First-principles data

With PET-OMAD-S+D3(BJ) (machine-learned potential), we obtain for monoclinic Te₂P₂S (C2/m) a VRH shear modulus G of 30.02 GPa, a Young's modulus (Voigt–Reuss–Hill average) of 75.85 GPa and a νH of 0.263.
Calculations on orthorhombic TaTi₂Ge₆ (C222) with PET-OMAD-S (machine-learned potential) yield a VRH shear modulus G of 90.64 GPa, a Young's modulus (Voigt–Reuss–Hill average) of 221.0 GPa, a νH of 0.219, a polycrystalline longitudinal sound velocity of 5.465 km/s, a S-wave velocity of the polycrystalline material of 3.278 km/s and a Debye temperature derived from elastic moduli of 432.2 K.
With PET-OMat-S (machine-learned potential), we obtain for CoNiAs (F-43m) a VRH shear modulus G of 54.37 GPa, a Young's modulus (Voigt–Reuss–Hill average) of 146.8 GPa, an elastic constant C11 of 212.5 GPa, an elastic constant C12 of 137.9 GPa, an elastic constant C44 of 69.97 GPa and a νH of 0.350.
Calculations on orthorhombic SnCa₆SiO₂ (Pmma) with SevenNet-l3i5+D3(BJ) (machine-learned potential) yield a VRH shear modulus G of 39.70 GPa, a Young's modulus (Voigt–Reuss–Hill average) of 100.7 GPa, a maximum zone-centre vibrational frequency of the computational cell of 361.6 cm⁻¹, a νH of 0.268, a polycrystalline longitudinal sound velocity of 6.166 km/s and a S-wave velocity of the polycrystalline material of 3.471 km/s.
Calculations on In6Al2Sb5PAs2 (Imm2) with PET-OMAD-S+D3(BJ) (machine-learned potential) yield a VRH shear modulus G of 21.75 GPa, a Young's modulus (Voigt–Reuss–Hill average) of 57.37 GPa, a maximum zone-centre vibrational frequency of the computational cell of 365.2 cm⁻¹, a mixing energy relative to In₃AlP₃As and In₃AlSb₃As in the Amm2 structure of 13.17 meV/atom, a νH of 0.319 and a hardness (Vickers, empirical estimate) of 3.284 GPa.
With SevenNet-l3i5 (machine-learned potential), we obtain for monoclinic WMoS₃ (Pm) a VRH shear modulus G of 40.60 GPa, a Young's modulus (Voigt–Reuss–Hill average) of 106.7 GPa, a maximum zone-centre vibrational frequency of the computational cell of 409.0 cm⁻¹, a mixing energy relative to Mo₂S₃ and W₂S₃ in the P21/m structure of -2.426 meV/atom, a νH of 0.314 and a polycrystalline longitudinal sound velocity of 4.469 km/s.
Calculations on monoclinic CuNi₅Co₄ (Cm) with EAM (force field) yield a VRH shear modulus G of 70.11 GPa, a Young's modulus (Voigt–Reuss–Hill average) of 184.6 GPa, a νH of 0.316, a polycrystalline longitudinal sound velocity of 5.427 km/s, a S-wave velocity of the polycrystalline material of 2.814 km/s and a Debye temperature derived from elastic moduli of 420.2 K.
Calculations on orthorhombic Ti₄Zr₃As₄ (Immm) with MACE-MPA-0 (machine-learned potential) yield a VRH shear modulus G of 66.58 GPa, a Young's modulus (Voigt–Reuss–Hill average) of 176.6 GPa and a νH of 0.326.
Calculations on orthorhombic Pt₅Rh₂Fe₂ (Fmmm) with PET-OMat-S (machine-learned potential) yield a VRH shear modulus G of 89.38 GPa, a Young's modulus (Voigt–Reuss–Hill average) of 196.7 GPa, a νH of 0.100, a polycrystalline longitudinal sound velocity of 3.510 km/s, a S-wave velocity of the polycrystalline material of 2.340 km/s and a Debye temperature derived from elastic moduli of 311.5 K.
Calculations on SbP3 (R3) with PET-OMat-S (machine-learned potential) yield a VRH shear modulus G of 24.01 GPa, a Young's modulus (Voigt–Reuss–Hill average) of 54.95 GPa, an elastic constant C11 of 55.46 GPa, an elastic constant C12 of 7.55 GPa, an elastic constant C13 of 8.91 GPa and an elastic constant C33 of 72.13 GPa.
Calculations on orthorhombic Au₄Ta₂NbZr₃ (Amm2) with PET-MAD-S 1.6 (machine-learned potential) yield a VRH shear modulus G of 46.47 GPa, a Young's modulus (Voigt–Reuss–Hill average) of 124.8 GPa, a maximum zone-centre vibrational frequency of the computational cell of 187.8 cm⁻¹, a mixing energy relative to Nb₂TaAu₂ and Zr₂TaAu₂ in the I4/mmm structure of -5.290 meV/atom, a νH of 0.343 and a polycrystalline longitudinal sound velocity of 3.823 km/s.
Calculations on Sc4Co6InGa (P-3m1) with PBEsol yield a VRH shear modulus G of 45.27 GPa, a Young's modulus (Voigt–Reuss–Hill average) of 122.5 GPa, a maximum zone-centre vibrational frequency of the computational cell of 306.5 cm⁻¹, a mixing energy relative to Sc₂Co₃Ga and Sc₂Co₃In in the P63/mmc structure of 7.650 meV/atom, a νH of 0.353 and a polycrystalline longitudinal sound velocity of 5.347 km/s.
Calculations on cubic PtGa₂In₆O₈ (Fm3̄m) with HSE06 yield a VRH shear modulus G of 61.36 GPa, a Young's modulus (Voigt–Reuss–Hill average) of 161.3 GPa, an elastic constant C11 of 267.1 GPa, an elastic constant C12 of 83.28 GPa, an elastic constant C44 of 46.57 GPa and a νH of 0.314.
With MEAM (force field), we obtain for tetragonal Ni₅Fe₂Cr (I4/mmm) a VRH shear modulus G of 80.43 GPa, a Young's modulus (Voigt–Reuss–Hill average) of 210.7 GPa, an elastic constant C11 of 305.8 GPa, an elastic constant C12 of 105.7 GPa, an elastic constant C13 of 143.4 GPa and an elastic constant C33 of 265.9 GPa.
Calculations on orthorhombic SnSc₂MgSi (Pmc2₁) with PET-OMat-S (machine-learned potential) yield a VRH shear modulus G of 45.48 GPa, a Young's modulus (Voigt–Reuss–Hill average) of 113.6 GPa, a maximum zone-centre vibrational frequency of the computational cell of 328.0 cm⁻¹, a mixing energy relative to MgSc₂Sn₂ and MgSc₂Si₂ in the P4/mbm structure of 35.07 meV/atom, a νH of 0.249 and a polycrystalline longitudinal sound velocity of 5.758 km/s.
With PET-OMat-S (machine-learned potential), we obtain for orthorhombic Ni₅Co₃Nb₄ (Amm2) a VRH shear modulus G of 80.82 GPa, a Young's modulus (Voigt–Reuss–Hill average) of 213.1 GPa, a maximum zone-centre vibrational frequency of the computational cell of 373.9 cm⁻¹, a mixing energy relative to NbCo₂ and NbNi₂ in the P63/mmc structure of 9.421 meV/atom, a νH of 0.318 and a polycrystalline longitudinal sound velocity of 5.795 km/s.
Calculations on hexagonal GaZnZr₄C₂ (P6̄m2) with SevenNet-l3i5 (machine-learned potential) yield a VRH shear modulus G of 60.57 GPa, a Young's modulus (Voigt–Reuss–Hill average) of 155.7 GPa, an elastic constant C11 of 199.7 GPa, an elastic constant C12 of 83.78 GPa, an elastic constant C13 of 88.22 GPa and an elastic constant C33 of 168.0 GPa.
With PET-OMat-S (machine-learned potential), we obtain for ScPtAu (I4mm) a VRH shear modulus G of 36.61 GPa, a Young's modulus (Voigt–Reuss–Hill average) of 100.1 GPa, an elastic constant C11 of 146.9 GPa, an elastic constant C12 of 127.1 GPa, an elastic constant C13 of 98.77 GPa and an elastic constant C33 of 191.6 GPa.
With MEAM (force field), we obtain for orthorhombic FeNb₈ (Fmmm) a VRH shear modulus G of 36.41 GPa, a Young's modulus (Voigt–Reuss–Hill average) of 102.1 GPa, a νH of 0.402, a polycrystalline longitudinal sound velocity of 5.080 km/s, a S-wave velocity of the polycrystalline material of 2.060 km/s and a Debye temperature derived from elastic moduli of 269.1 K.
With PET-OMat-S (machine-learned potential), we obtain for Ta3Nb4Rh (P4/mmm) a VRH shear modulus G of 34.81 GPa, a Young's modulus (Voigt–Reuss–Hill average) of 98.31 GPa, an elastic constant C11 of 236.4 GPa, an elastic constant C12 of 171.9 GPa, an elastic constant C13 of 152.7 GPa and an elastic constant C33 of 250.8 GPa.
With HSE06, we obtain for monoclinic Au₂AgRbSe₂ (C2/m) a VRH shear modulus G of 4.69 GPa, a Young's modulus (Voigt–Reuss–Hill average) of 12.12 GPa, a mixing energy relative to RbAg₃Se₂ and RbAu₃Se₂ in the P3̄m1 structure of -16.46 meV/atom, a νH of 0.292, a polycrystalline longitudinal sound velocity of 1.588 km/s and a S-wave velocity of the polycrystalline material of 0.860 km/s.
Calculations on trigonal TlPbRbBr₆ (P312) with PET-OMAD-S (machine-learned potential) yield a VRH shear modulus G of 3.88 GPa, a Young's modulus (Voigt–Reuss–Hill average) of 10.47 GPa, an elastic constant C11 of 20.38 GPa, an elastic constant C12 of 14.87 GPa, an elastic constant C13 of 7.63 GPa and an elastic constant C33 of 11.80 GPa.
With SevenNet-l3i5 (machine-learned potential), we obtain for tetragonal Ni₃CoRh₁₂ (P4/mmm) a VRH shear modulus G of 93.98 GPa, a Young's modulus (Voigt–Reuss–Hill average) of 251.9 GPa, an elastic constant C11 of 330.2 GPa, an elastic constant C12 of 228.6 GPa, an elastic constant C13 of 226.4 GPa and an elastic constant C33 of 337.4 GPa.
Calculations on tetragonal Cu₂BeI₄ (I4̄2m) with SevenNet-0 (machine-learned potential) yield a VRH shear modulus G of 10.04 GPa, a Young's modulus (Voigt–Reuss–Hill average) of 25.89 GPa, an elastic constant C11 of 28.50 GPa, an elastic constant C12 of 12.57 GPa, an elastic constant C13 of 18.57 GPa and an elastic constant C33 of 31.02 GPa.